Computed values

When 2H-elemental silicon (under biaxial strain of +3% in the (10-10) plane, other dimensions fixed) is calculated with DFT (PBE), the energy relative to the unstrained structure is 24.22 meV/atom and the avg. in-plane stress (+ = tension) is 5.919 GPa.
When zinc monoxide (ZnO) (biaxially strained by +3.6% in the (0001) plane) is calculated with SevenNet-l3i5 (machine-learned potential), the energy relative to the unstrained structure is 19.37 meV/atom and the avg. in-plane stress (+ = tension) is 6.704 GPa.